Computed values

ScZrNiZn [F-43m] | DFT-r2SCAN | ε_2^inter(0.5 eV): 87 | ε_2^inter(0.75 eV): 35 | ε_2^inter(1 eV): 26 | ε_2^inter(1.25 eV): 20 | ε_2^inter(1.5 eV): 15 | ε_2^inter(2 eV): 10
AuBe5-type ZrNi5 [F-43m] | DFT-r2SCAN | ε_2^inter(0.5 eV): 89 | ε_2^inter(0.75 eV): 82 | ε_2^inter(1 eV): 61 | ε_2^inter(1.25 eV): 48 | ε_2^inter(1.5 eV): 39 | ε_2^inter(2 eV): 23
intermetallic SrGaAl3 [#107] | DFT-r2SCAN | Fermi-level DOS projected onto Sr 4d orbitals (per eV per Sr atom): 0.22 | Fermi-level DOS projected onto Ga 4s orbitals (per eV per Ga atom): 0.063 | Fermi-level DOS projected onto Ga 4p orbitals (per eV per Ga atom): 0.21 | Fermi-level DOS projected onto Al 3p orbitals (per eV per Al atom): 0.18
C12H10BrNO [#2] | r2SCAN+rVV10 | hole effective mass m_h* at 8° from [001]: 13 m_e | hole effective mass m_h* at 14° from [010]: 34 m_e
Ti4GaSbN2 [#187] | DFT-r2SCAN | unscreened intraband plasma energy: 4.07 eV | smallest eigenvalue of the unscreened plasma frequency tensor: 2.05 eV | first (lowest) plasmon energy: 16.10 eV | plasmonic FOM (−Re ε/Im ε) at 633 nm: 0.01 | solar-weighted absorptance of an optically thick sample: 41 % | visible light transmittance of a 10 nm film: 22 %
Y6Ge2AsTe3 [C2/m] | r2SCAN+rVV10 | ε_2^inter(0.5 eV): 0.64 | ε_2^inter(0.75 eV): 0.38 | ε_2^inter(1 eV): 1.0 | ε_2^inter(1.25 eV): 5.2 | ε_2^inter(1.5 eV): 10 | ε_2^inter(2 eV): 9.7
Ra4Te3Se [#65] | r2SCAN+rVV10 shifted to the HSE06 gap | n (E ∥ a, λ = 589 nm): 2.44 | refractive index along the b axis at 589 nm: 2.43 | refractive index n in the crystallographic c direction at λ = 589 nm: 2.43
YNi2Cu [R-3m] | DFT-r2SCAN | shear elastic modulus: 50.7 GPa | Young's modulus of elasticity: 135 GPa | Poisson ratio (ν): 0.33 | density: 7.73 g/cm^3 | bulk modulus B: 135 GPa | A^U: 0.20
CoPd3O6 (cobalt palladium oxide) [#65] | r2SCAN+U | mean atomic volume: 10.9 Å3/atom
LaCo2Si (lanthanum cobalt silicide) [#63] | DFT-r2SCAN | volume-normalized absorption cross section of a small nanosphere in water (400–700 nm): 17 μm²/μm³ | volume-normalized absorption cross section of a small nanosphere in water (700–1350 nm): 4.3 μm²/μm³
intermetallic Rh3Pd2Ga3 [#71] | DFT-r2SCAN | number of electrons in occupied 4d states per Rh atom: 8.4 | band center ε_4d − E_F of occupied Rh states: -2.50 eV | number of electrons in occupied 4d states per Pd atom: 9.3 | band center ε_4d − E_F of occupied Pd states: -2.92 eV | number of electrons in occupied 4s states per Ga atom: 1.0 | band center ε_4s − E_F of occupied Ga states: -7.60 eV
BiB4O6(OH)3 [#2] | r2SCAN+rVV10 | number of electrons in occupied 6s states per Bi atom: 1.8 | VBM-referenced center of mass of the occupied Bi 6s partial DOS: -7.62 eV | number of electrons in occupied 6p states per Bi atom: 1.3 | VBM-referenced center of mass of the occupied Bi 6p partial DOS: -3.48 eV | number of electrons in occupied 1s states per H atom: 0.4 | VBM-referenced center of mass of the occupied H 1s partial DOS: -6.62 eV
HfZnPN [R-3m] | DFT-r2SCAN | average electron effective mass: 0.71 m_e
Y6BiO12 (yttrium bismuth oxide) [#148] | DFT-r2SCAN | mean atomic volume: 13.9 Å3/atom
Na2ScGaBr6 [R3] | r2SCAN+rVV10 | absolute value of the nuclear quadrupole coupling constant of gallium: 1.58 MHz | highest ν_NQR(Ga): 0.789 MHz
CaIrAlSi2 [I-4m2] | DFT-r2SCAN | elastic tensor component C11: 198 GPa | elastic tensor component C12: 70.7 GPa | elastic tensor component C13: 86.2 GPa | elastic tensor component C33: 245 GPa | elastic tensor component C44: 83.9 GPa | elastic tensor component C66: 56.1 GPa
C24H26Cl14N4Si [C2/m] | r2SCAN+rVV10 | number of electrons in occupied 2p states per C atom: 2.8 | VBM-referenced center of mass of the occupied C 2p partial DOS: -5.31 eV | number of electrons in occupied 3p states per Cl atom: 5.2 | VBM-referenced center of mass of the occupied Cl 3p partial DOS: -2.61 eV
BaZr(PO4)2 [#147] | DFT-r2SCAN | number of electrons in occupied 5p states per Ba atom: 6.0 | VBM-referenced center of mass of the occupied Ba 5p partial DOS: -10.23 eV | number of electrons in occupied 4d states per Zr atom: 1.7 | VBM-referenced center of mass of the occupied Zr 4d partial DOS: -4.09 eV | number of electrons in occupied 3p states per P atom: 1.0 | VBM-referenced center of mass of the occupied P 3p partial DOS: -4.79 eV
FeSbTe [#10] | DFT-r2SCAN | calculated E_g: 0.00 eV
Mn2Fe3Ti(PO4)6 [#1] | r2SCAN+U | magnetic moment: 0.39 μB/atom
La5Sn2NTe [P4/mmm] | r2SCAN+rVV10 | ρλ product along the least favorable axis: 48.0 ×10⁻¹⁶ Ω m² | spin polarisation of the current: -2 %
Sr4Tl2N (strontium thallium nitride) [#141] | DFT-r2SCAN | ħω_p: 2.23 eV | Fermi velocity v_F (rms): 3.44 ×10⁵ m/s | figure of merit ρ_0λ: 37.8 ×10⁻¹⁶ Ω m² | lowest Drude plasma frequency: 1.03 eV | maximum plasma energy ħω_p: 2.64 eV | resistivity–mean free path product along the best axis: 26.9 ×10⁻¹⁶ Ω m²
elpasolite Cs2KScCl6 [#225] | r2SCAN+rVV10 | VBM-referenced center of mass of the occupied Cl 3p partial DOS: -1.05 eV
NaLiNbCl6 (sodium lithium niobium chloride) [#163] | r2SCAN+rVV10 | minimum niobium–chlorine bond distance d_min: 2.42 Å | minimum lithium–chlorine bond distance d_min: 2.53 Å | minimum sodium–chlorine bond distance d_min: 2.77 Å